formula; system; functional; remark; result
a-In-Ga-O (cation ratio In:Ga = 2:1); "Ga atom (with a share of the trapped electrons; neighbours O at 1.88, 1.90 and 1.94 Å; nearest metal Ga at 2.55 Å; 1.68 Å from the defect) at an O vacancy (charge 0; the missing O was bonded to 2 In and 2 Ga; nearest metals Ga at 1.6 Å, Ga at 1.7 Å, In at 2.6 Å, In at 2.8 Å and Ga at 3.4 Å)"; DFT-r2SCAN; "such values missed their lab check; a learned potential made the glass; includes a lasting rearrangement of the glass; the sign means little, as η is near 1"; "quadrupole coupling C_Q of ⁷¹Ga 17.7 MHz; field-gradient asymmetry η 0.97"
vitreous Hf2Si2O5N2; reaction Hf-N + H2 → Hf-H + H-N of one molecule with one Hf-N bond, at one 2.05 Å bond picked for a low product, with the attacked Hf bonded to 3 N and 3 O, and the leaving N to 1 Si and 2 Hf at angles of 116° and 130° to the bond; rev-vdW-DF2 on r2SCAN+rVV10 geometries; "not checked against measurements; a learned potential made the glass; the search is unsure in glasses with a metal"; energy of the molecule beside the bond before it reacts (relative to the free gas and the empty glass) 0.43 eV
polar orthorhombic (Pca21) Hf0.5Zr0.5O2; clamped to the polar phase's (011) plane at +1% biaxial strain, in its own lowest orientation, one quasi-random Hf16Zr16O64 cell; r2SCAN+rVV10; -; "volume per cation site 33.90 Å³; mean in-plane stress (positive if tensile) 3.7 GPa"
AlN(10-10) passivated with one NH2 group on every outermost Al and one H atom on every outermost N; "band of the Al-N stretch of NH2 bonded to Al and Mo (mixed with the wag of NH2 bonded to Al; 2 modes per cell) at the reacting site after the step N-H* + MoO2Cl2 → N-MoO2Cl* + HCl, 0.9 nm² cell"; rev-vdW-DF2; the product may have lower forms; mean length of the stretching bonds 1.915 Å
initially clean Si(100)-p(2×2) buckled-dimer surface with F at a coverage of 13.5 × 10¹⁴ cm⁻²; one impact of a neutral 25 eV Ne atom, incident along the normal, aimed at a point 0.1 Å from the highest Si atom, on a line that passes 1.30 Å from F 0.8 Å above the top and 1.50 Å from F 0.6 Å above the top, slab at 0 K, depths below the host's highest atom, negative above it; r2SCAN molecular dynamics; one trajectory, not a mean; "kinetic energy of the projectile (at 34.4 fs) 5.32 eV; kinetic energy of the projectile (at 43.4 fs) 5.54 eV; kinetic energy of the projectile (at 52.3 fs) 5.59 eV; kinetic energy of the projectile (at 61.2 fs) 5.60 eV; kinetic energy of the projectile (at 70.1 fs) 5.59 eV"
amorphous 2:1:3 indium-gallium-zinc oxide; Zn atom (bonded to 5 O at 1.92 to 2.50 Å), defect-free, quenched sample 5; r2SCAN with semicore states; "such values missed their lab check; a learned potential made the glass"; quadrupole coupling C_Q of ⁶⁷Zn 12.3 MHz
amorphous Ga-Zn oxide (Ga:Zn = 5:1); "O atom (bonded to 3 Ga; 3.81 Å from the defect) at an O vacancy (charge 0; the missing O was bonded to 3 Ga; nearest metals Ga at 1.5 Å, Ga at 1.7 Å, Ga at 2.9 Å, Ga at 3.0 Å and Zn at 3.5 Å)"; DFT-r2SCAN; "not checked against measurements; a learned potential made the glass; with the core hole its sign may differ"; "initial-state O 1s binding-energy shift (relative to its element's mean in the defect-free film) -0.21 eV; initial-state O 1s binding-energy shift (relative to the same atom without the defect) -0.03 eV"
single iron adatom at a close-packed step of Pt(100); -; transition-state theory on r2SCAN+rVV10; this method missed its lab check on barriers; "rate per path of descending the step by a hop (25 °C) 6.3e-10 s⁻¹; rate per path of descending the step by a hop (100 °C) 1.5e-05 s⁻¹; rate per path of descending the step by a hop (250 °C) 1.5 s⁻¹; rate per path of descending the step by a hop (400 °C) 910 s⁻¹"